Calculated properties

When ScNb2O6 in P21 (ε_[100] = -1%, uniaxial) is calculated with DFT-PBEsol, the density of states within about 0.4 eV of the Fermi energy is 0.393 states/eV per atom, the strain energy is 0.603 meV/atom and the uniaxial stress (tension positive) is -1.453 GPa. When Zr4Fe7Ge6 in Im-3m is calculated with DFT-r2SCAN, the density of states within about 0.4 eV of the Fermi energy is 0.803 states/eV per atom, the spin polarization near E_F is -42.74 % and the largest on-site spin moment is 2.715 Bohr magnetons. When simple cubic silicon (relaxed from Pm-3m) is calculated with DFT-r2SCAN, the density of states within about 0.4 eV of the Fermi energy is 0.406 states/eV per atom. When Ru2Ir9Co in P4/mmm (at 3 GPa) is calculated with SCAN+rVV10, the density of states within about 0.4 eV of the Fermi energy is 0.877 states/eV per atom, the spin polarization near E_F is -1.47 % and the largest on-site spin moment is 2.008 Bohr magnetons. When CV2 in Pbcn (pressurized to 2.5 GPa) is calculated with DFT-r2SCAN, the density of states within about 0.4 eV of the Fermi energy is 0.577 states/eV per atom. When W2Mo2NbCrC6 in Cm ((001) plane strained biaxially by -2.4%) is calculated with TASK, the density of states within about 0.4 eV of the Fermi energy is 0.304 states/eV per atom. When TiZnPt10P2 in I4/mmm is calculated with DFT-r2SCAN, the density of states within about 0.4 eV of the Fermi energy is 0.285 states/eV per atom. We ran DFT-PBEsol on Mo12As3P in Fm-3 and found that its density of states within about 0.4 eV of the Fermi energy is 0.627 states/eV per atom. When BiMnO3 in C2/c (no spin) is calculated with DFT-r2SCAN, the density of states within about 0.4 eV of the Fermi energy is 1.016 states/eV per atom and the ΔE vs. FM start is 2179 meV per Mn atom. We ran DFT (LDA) on MoSn2O6 in P42/mnm and found that its density of states within about 0.4 eV of the Fermi energy is 0.411 states/eV per atom, its spin polarization near E_F is 30.04 % and its largest on-site spin moment is 1.000 Bohr magnetons. We ran DFT-r2SCAN on MnAl6 in Cmcm and found that its density of states within about 0.4 eV of the Fermi energy is 0.313 states/eV per atom. When CrPt5 in Pm is calculated with BEEF-vdW, the density of states within about 0.4 eV of the Fermi energy is 1.246 states/eV per atom and the largest on-site spin moment is 2.625 Bohr magnetons.